Calculated properties

DFT-r2SCAN predicts that Y3NiPt2Pb3 [P-62m] has a mean atoms-in-molecules (AIM) charge on Y of 1.73 e, a mean atoms-in-molecules (AIM) charge on Ni of -0.56 e, a mean atoms-in-molecules (AIM) charge on Pt of -1.76 e and a mean atoms-in-molecules (AIM) charge on Pb of -0.37 e.